At the DFT (r2SCAN) level, orthorhombic Nb₇In in #65 (P = 3 GPa) shows a unit cell dimension a of 6.566 Å, a cell parameter along the b axis of 13.02 Å, a unit cell dimension c of 3.376 Å, a density ρ of 8.810 g cm⁻³, a mean nearest-neighbour distance of 2.842 Å and a mean distance between the Nb site and its first-shell neighbors of 3.029 Å.